Compound & System & Method & Zn-Se Wiberg bond order (bond to the leaving group) & Intrinsic atomic orbital charge on the central Zn [e] & Intrinsic atomic orbital charge on the leaving Se [e] \\
\hline
the second transition state in the aqueous cleavage of the Zn-Se bond of Zn(OH)(H2O)2-SeH (a cluster model of ZnSe) by H3PO4 & 3 further explicit waters, etchant at 1 mol/L, a path on which the metal first binds the new group; at this point: Zn-Se breaks & ωB97M-V/SMD//B3LYP-D4 & 0.04 & 1.56 & -0.80 \\